DFT results

compound & symmetry & method & work function [eV] \\
\hline
(001) Sn3Te surface & P4/mmm & r²SCAN+rVV10 & 4.35 \\